DFT results

| formula | method | remark | result |
|---|---|---|---|
| Sc2O3(110)/OsSi(110) | r2SCAN+rVV10 | - | separation work 2.02 J/m^2; shortest nearest-neighbor distance across the interface 1.66 Å; potential step due to the interface dipole -2.94 eV |
| InAs(100)/ScNiSb(100), lattice match 3 | r2SCAN+rVV10 | - | separation work 2.06 J/m^2; shortest nearest-neighbor distance across the interface 2.37 Å; potential step due to the interface dipole 0.284 eV |
| Im-3m Ta(110) on F-43m GaP(110) | r2SCAN+rVV10 | this method failed a lab check: work of separation | separation work 3.18 J/m^2 |
| Fm-3m Ag(111) on P2/c MgWO4(010) | r2SCAN+rVV10 | this method failed a lab check: work of separation | separation work 0.555 J/m^2 |
| P63/mmc Mg(0001) on C2/c Ba2ZnO3(001), fit 2 | r2SCAN+rVV10 | this method failed a lab check: work of separation | separation work 0.837 J/m^2 |
| SrS2(100)/SrCuAs(0001), lattice match 3 | r2SCAN+rVV10 | - | separation work 1.33 J/m^2; shortest nearest-neighbor distance across the interface 2.59 Å; potential step due to the interface dipole 1.26 eV |
| Fm-3m Cu(100) on Fm-3m CaTe(100) | r2SCAN+rVV10 | this method failed a lab check: work of separation | separation work 1.12 J/m^2 |
| Pm-3m HoTl(110) on Fm-3m HgPo(110), fit 2 | r2SCAN+rVV10 | - | separation work 1.84 J/m^2; shortest nearest-neighbor distance across the interface 3.02 Å; ΔΦ (film relative to the substrate) -1.05 eV |
| Rb2PbCl6(111)/tetragonal ZrO2(101) | r2SCAN+rVV10 | - | separation work 0.450 J/m^2; shortest nearest-neighbor distance across the interface 2.82 Å; potential step due to the interface dipole -1.16 eV |
| RbBr(100)/AlF3(01-12) | r2SCAN+rVV10 | - | separation work 0.422 J/m^2; shortest nearest-neighbor distance across the interface 2.50 Å; potential step due to the interface dipole -3.77 eV |
| Nb(110)/SrBi2Ta2O9(110) | r2SCAN+rVV10 | this method failed a lab check: work of separation | separation work 3.32 J/m^2 |
| P63/mmc La(0001) on Fm-3m SrO(100) | r2SCAN+rVV10 | this method failed a lab check: work of separation | separation work 0.981 J/m^2 |
| In(001)/YPt2(111), lattice match 3 | r2SCAN+rVV10 | - | separation work 2.25 J/m^2; shortest nearest-neighbor distance across the interface 2.67 Å; ΔΦ (film relative to the substrate) -0.883 eV |
| P63/mmc PtSn(10-11) on R-3m TlErS2(0001) | r2SCAN+rVV10 | this method failed a lab check: work of separation | separation work 0.787 J/m^2 |
| La2SiO5(100)/CuInS2(101) | r2SCAN+rVV10 | - | separation work 0.827 J/m^2; shortest nearest-neighbor distance across the interface 2.06 Å; potential step due to the interface dipole -1.44 eV |
| KErS2(10-11)/Bi2GeTe4(0001) | r2SCAN+rVV10 | - | separation work 0.225 J/m^2; shortest nearest-neighbor distance across the interface 3.31 Å; potential step due to the interface dipole -0.672 eV |